Calculated properties

Crystal; Symmetry; Functional; Resistivity–mean free path product along the worst axis [×10⁻¹⁶ Ω m²]
Pd₄AuSe; C2/c; DFT (r2SCAN); 16.4